DFT results

crystal  system  method  remark  change in work function on coating (the step in the vacuum level, with no band bending) [eV]
unfunctionalized GaN(101̄0)  ordered monolayer of the phosphonic acid C4H11O3P (R-PO(OH)2 → RPO3H* + H*, R = butyl, H* on a surface anion), 4.06 molecules per nm², 2 per cell  BEEF-vdW on rev-vdW-DF2 geometries  this kind of calculation missed its lab check; such changes were mostly too negative; protons moved, so the layer isn't quite the equation's product  0.60